Computed values

inverse Heusler Fe2CoSi [F-43m], (110) surface, slab: large
functional: RPBE
C adsorption energy (RPBE): 1.56 eV
O adsorption energy (RPBE): -0.37 eV
difference in energy of adsorption (C minus O) at the GGA-RPBE level: 1.933 eV

MgZr₃C₂ (magnesium zirconium carbide) [P6₃/mmc], (0001) surface
functional: the study of adsorption in HSE06+D4 (starting from r2SCAN's structures)
energy of adsorption of oxygen from D4-corrected HSE06: -3.43 eV

La₂Mg₃Sn₄ intermetallic [Cmce]
functional: r2SCAN
cell volume per atom: 27 A^3/atom

MgCu3 [Pmmn]
functional: r2SCAN
energy cost of the most favourable interchange of two atoms of different species: 0.48 eV

Cd1 Cu2 S3 Sn1 Te1 (001) surface [Cm]
functional: r2SCAN+rVV10
remark: may be polar
surface energy σ: 0.9 J/m²

HgCd4Te5 [I-4]
functional: r2SCAN
modulus of rigidity (G): 14 GPa
Young's modulus (Y): 38 GPa

MnRh₅Zn₆ intermetallic [Immm]
functional: r2SCAN
crystallographic density Dx: 9.86 g/cm^3
ΔE vs. competing phases: -8 meV atom⁻¹
crystal binding energy relative to isolated atoms: 3.71 eV/atom
total DOS at the Fermi energy: 0.28 per eV per atom

InGa₂P₃ (indium gallium phosphide) [Cc], (010) surface
functional: r2SCAN
surface energy σ: 0.8 J/m²

S1 Se2 Zn3 (100) surface [Cmc2₁]
functional: r2SCAN+rVV10
E_vac − E_VBM: 6.2 eV

GaSiO3 [P-31m]
functional: r2SCAN
cell volume per atom: 11 A^3/atom

KNaTiO3 [C2/c]
functional: r2SCAN+rVV10
computed band gap: 4.2 eV

Co₇NiSi₁₆ (cobalt nickel silicide) [Fm3̄m]
functional: r2SCAN
cell volume per atom: 13 A^3/atom

MnVO₄ (manganese vanadium oxide) [Imma]
functional: r2SCAN
formation enthalpy: -2.3 eV/atom

BaScO₃ (barium scandium oxide) [Pm3̄m]
functional: r2SCAN
modulus of rigidity (G): 49 GPa
Young's modulus (Y): 131 GPa

ScMg2Pt [Cmcm]
functional: r2SCAN
cell volume per atom: 20 A^3/atom

O15 Si2 Zr6 [Cm]
functional: r2SCAN
net magnetization: 0.0 Bohr magnetons per atom